Simulation summary

| Compound | Space group | Method | Energy spacing of the two uppermost valence bands [eV] |
|---|---|---|---|
| cubic magnesium palladium oxide Mg6PdO8 | #225 | DFT (r2SCAN) | 0.00 |
| Zn3PBr2Cl | Pm | r2SCAN+rVV10 | 0.39 |
| orthorhombic Al4CO4 | #36 | DFT (r2SCAN) | 0.00 |
| monoclinic Rb2Hg2TeO6 | #12 | DFT (r2SCAN) | 0.41 |
| orthorhombic potassium thallium selenide KTlSe3 | #36 | r2SCAN+rVV10 | 0.00 |
| PtIn6Ge2O9 | Fm-3m | DFT (r2SCAN) | 0.00 |
| orthorhombic niobium palladium selenide Nb2Pd3Se8 | #55 | DFT (r2SCAN) | 0.00 |
| NdTa7O19 | P-6c2 | DFT (r2SCAN) | 0.00 |
| rhombohedral Li3Mg5GeBi3 | #160 | r2SCAN+rVV10 | 0.00 |
| monoclinic CdP2O6 | #15 | DFT (r2SCAN) | 0.10 |
| Ca2VN3 | Cmce | DFT (r2SCAN) | 0.19 |
| monoclinic C10H12F2O2S | #4 | r2SCAN+rVV10 | 0.00 |
| hexagonal Ba3PN | #194 | r2SCAN+rVV10 | 0.15 |
| tetragonal indium zirconium bromide In2ZrBr6 | #128 | r2SCAN+rVV10 | 0.00 |
| Ba3Ca3As4P2 | P-62m | r2SCAN+rVV10 | 0.00 |
| C6H2Cl3OTl | C2/c | r2SCAN+rVV10 | 0.00 |
| tetragonal vanadium rhodium arsenide V4Rh5As5 | #82 | DFT (r2SCAN) | 0.02 |
| Mg(BH4)2 | F222 | DFT (r2SCAN) | 0.16 |
| rhombohedral barium titanium molybdenum oxide Ba3TiMoO8 | #160 | DFT (r2SCAN) | 0.00 |
| BaPt2S3 | P41212 | DFT (r2SCAN) | 0.00 |
| orthorhombic Ag2SnTeS2 | #36 | r2SCAN+rVV10 | 0.00 |
| triclinic C30H36B2O4 | #2 | r2SCAN+rVV10 | 0.08 |
| orthorhombic strontium lead hydride Sr3PbH2 | #63 | r2SCAN+rVV10 | 0.14 |
| triclinic C28H30N4O2S2 | #2 | r2SCAN+rVV10 | 0.23 |
| orthorhombic strontium niobium oxide SrNb2O6 | #55 | DFT (r2SCAN) | 0.00 |
| monoclinic C8H10Cl2N6Zn | #15 | r2SCAN+rVV10 | 0.09 |
| tetragonal cesium rubidium cadmium fluoride CsRbCd2F6 | #123 | DFT (r2SCAN) | 0.00 |
| monoclinic KLa5C2Cl10 | #14 | r2SCAN+rVV10 | 0.00 |
| trigonal potassium yttrium zinc bromide KYZnBr6 | #163 | r2SCAN+rVV10 | 0.00 |
| rhombohedral Pb9(ClO4)2F16 | #148 | r2SCAN+rVV10 | 0.08 |
| cubic LiI | - | r2SCAN+rVV10 | 0.00 |
| monoclinic C14H13NO | #7 | r2SCAN+rVV10 | 0.00 |